With r²SCAN, we obtain for the Vac_Mn^{0} defect (4-fold site) in Mn3Y3S8 (R-3m) (28-atom cell, from the pure elements) (remark: not the ground state; doubtful: it includes the strain energy of another functional's geometry) an E_f of 3.4 eV.
Calculations on the Ga_Zr^{0} defect (11-fold site) in Ga2Zr5Sb (Fmmm) (32-atom cell, from the pure elements) with HSE06 (remark: doubtful: it includes the strain energy of another functional's geometry) yield an E_f of 1.0 eV.
Calculations on the In_Pd^{0} defect (site 1 of 4) in In2CuPd9 (P4/mmm) (24-atom cell, from the pure elements) with PBEsol yield an E_f of -1.6 eV.
With PBEsol, we obtain for the Vac_As^{0} defect in Al4PAsSb2 (Amm2) (48-atom cell, from the pure elements) (remark: doubtful) an E_f of 3.3 eV.